Simulation summary

[PBEsol] CdCuO₆Sn₄ [Pm]: total magnetic moment per atom = 0.0 μ_B/atom
[PBEsol+DMFT] Cu2NiMoO6 [R3], on the lattice of Mn2NiMoO6: largest long-lived d-shell local moment in the paramagnetic state = 1.772 μB, maximum instantaneous local moment of a d shell = 1.840 μB